DFT results

Task: estimate the PBEsol result for Si<sub>3</sub>GeSn<sub>2</sub> in P3m1.
Answer: DOS within ~0.4 eV of E<sub>F</sub> 0.056 states/eV per atom

Task: estimate the MACE-MPA-0 (machine-learned potential) result for the ordered Hf<sub>0.5</sub>Zr<sub>0.5</sub>O<sub>2</sub>(100) surface in Pmmn (film thickness 5.4 Å).
Answer: surface energy 1.55 J m-2

Q: What does PBEsol give for an As dopant on a Ge site (next to 3 Ge and 1 Si) in ordered Si<sub>0.5</sub>Ge<sub>0.5</sub> in Cm (8.33% As doping, in-plane biaxial strain of -1%, (10-10) orientation (pseudocubic {211}))?
A: The a is 6.852 Å, the unit cell dimension b is 3.892 Å, the unit cell dimension c is 9.521 Å, the average nearest-neighbor distance at the 4-coordinate dopant site is 2.460 Å and the relative variation of the volume per atom is 0.425 %.

Q: What does MACE-MPA-0 (machine-learned potential) give for neutral Ga on the Sc site in ScInGa<sub>2</sub>Se<sub>6</sub> in P-3m1 (supercell size: 40 atoms, reference: pure elements)?
A: The formation energy E<sub>f</sub> is 1.49 eV.

Q: What does PET-OMAD-S (machine-learned potential) give for GaSc2N3 in P-3m1?
A: The cell volume per atom is 10.6 Å³/atom.

Task: estimate the PBEsol result for the Mo<sub>3</sub>InSe<sub>3</sub>(10-10) surface in P6<sub>3</sub>/m (film thickness 15.2 Å).
Answer: nearest-neighbor distance averaged over all atoms 2.679 Å, distance between the top and bottom atomic planes of the slab 13.22 Å and minimum interatomic distance 2.585 Å

Q: What does PBE give for the CuPt(110) surface in P4/mmm (film thickness 9.8 Å)?
A: The surface energy is 1.70 J m-2.

Task: estimate the LDA result for GaAl<sub>5</sub>As<sub>5</sub>P in Pmm2.
Answer: cell volume per atom 21.9 Å³/atom

Q: What does LDA give for InGaS<sub>3</sub> in R32?
A: The bulk modulus B is 93 GPa.

Task: estimate the PBE result for the hcp K(0001) surface (film thickness 7.8 Å).
Answer: distance between the top and bottom atomic planes of the slab 3.838 Å

Task: estimate the LDA result for a Si dopant on an As site in SrZn<sub>2</sub>As<sub>2</sub> in P-3m1 (substituted fraction x = 1/12) (remark: doubtful: it includes the strain energy of another functional's geometry).
Answer: energy of substitution 1.53 eV

Task: estimate the r2SCAN result for In<sub>2</sub>Al<sub>4</sub>Ga<sub>2</sub>As<sub>5</sub>N<sub>3</sub> in Pm.
Answer: cell volume per atom 18.7 Å³/atom

Task: estimate the PBE result for a (0001)-cut slab of Co (t ≈ 8 Å, outermost Co atoms replaced with Ir).
Answer: electron work function 5.37 eV

Task: estimate the LDA result for the rock-salt TiN(110) surface (film thickness 8.9 Å).
Answer: nearest-neighbor distance averaged over all atoms 2.020 Å, distance between the top and bottom atomic planes of the slab 7.319 Å and minimum interatomic distance 1.964 Å

Task: estimate the RPBE+D3 result for Cd<sub>6</sub>S<sub>5</sub>Se in Cm (remark: doubtful: it includes the strain energy of another functional's geometry).
Answer: formation energy from the elements -0.67 eV/atom

Q: What does r²SCAN+D3(BJ)-ATM give for the (110) surface of antifluorite Rb2Se in Fm-3m (17.2 Å film)?
A: The VBM depth below vacuum is 3.48 eV.